DFT results

* rutile TiO2 (space group P42/mnm), Fe on Ti's site, charge +2, spin 2, about Cs symmetry, nucleus: Ti with 6 O at 1.86 to 2.08 Å, 2.98 Å from the atom with the most spin: r2SCAN on HSE06 geometries (remark: not checked against measurements) ⁴⁷Ti quadrupolar coupling constant 16.3 MHz
* m-HfO2, titanium–hydrogen defect pair (Ti_{Hf}–H_{i}), charge 0, spin 1/2, about C1 symmetry, nucleus: Ti with 7 O at 2.08 to 2.20 Å and 1 H at 2.20 Å, part of the defect and with the most spin: r2SCAN on HSE06 geometries (remark: not checked against measurements) ⁴⁷Ti quadrupolar coupling constant 46.9 MHz
* β-Si3N4, substitutional titanium on the silicon site (Ti_{Si}), charge -1, spin 1/2, about Cs symmetry, nucleus: Ti with 4 N at 1.93 to 1.99 Å, part of the defect and with the most spin: PBEsol on HSE06 geometries (remark: not checked against measurements) ⁴⁷Ti quadrupolar coupling constant 36.0 MHz